Simulation summary

| Crystal | Symmetry | Method | Transverse elastic wave velocity in the polycrystal [km/s] | Elastic-constant Debye temperature TD [K] |
|---|---|---|---|---|
| Na10AsPO8Te2 | P-4m2 | MACE-MPA-0+D3(BJ) (machine-learned potential) | 2.375 | 295.7 |
| Zr-Ti-Co compound ZrTi4Co | P4/mmm | PBEsol | 2.861 | 378.0 |
| HfZr2TiMo2O12 | P1 | SevenNet-l3i5 (machine-learned potential) | 3.118 | 462.7 |
| Mn6Sn2CN | C2/m | SevenNet-l3i5 (machine-learned potential) | 2.917 | 421.7 |
| Y3LuSc4In4O2 | Amm2 | SevenNet-0 (machine-learned potential) | 1.797 | 213.2 |
| ZnCdHgS3 (zinc cadmium mercury sulfide) | Cc | Stillinger-Weber (force field) | 2.222 | 259.9 |
| ordered CdAs0.75P1.25 | P1 | SevenNet-l3i5 (machine-learned potential) | 1.789 | 202.6 |
| La-Y-Pd-Pt compound La4Y6Pd3Pt | P1 | PET-OMat-S (machine-learned potential) | 1.799 | 195.7 |
| Hf-Zn-Al-Ga compound HfZn3AlGa2 | C2/m | r2SCAN | 2.717 | 344.4 |
| AlGaBi2O8 (aluminum gallium bismuth oxide) | Immm | PBEsol | 3.261 | 479.4 |
| Ce2CoIr3B4C2 | C222 | MACE-MPA-0 (machine-learned potential) | 2.545 | 368.4 |
| Ti-V-Co-Ir compound Ti2V4Co5Ir | Imm2 | PET-OMat-S (machine-learned potential) | 2.192 | 314.9 |
| Ca2Fe3RuSi2P2 | C2 | PET-OMat-S (machine-learned potential) | 3.925 | 520.4 |
| YLu3Si4 (yttrium lutetium silicide) | Cm | PET-MAD-S 1.6 (machine-learned potential) | 2.924 | 353.1 |
| SrCaB4C4 | I422 | r2SCAN | 5.544 | 812.9 |
| Y2PbTe4 (yttrium lead telluride) | C2/m | PBEsol | 1.641 | 166.3 |